Simulation summary

With r²SCAN+U, we obtain for t-LiFeO2 (Pna2_1, #33) a second-order elastic constant C44 of 41.8 GPa, a second-order elastic constant C55 of 39.2 GPa and a second-order elastic constant C66 of 40.8 GPa.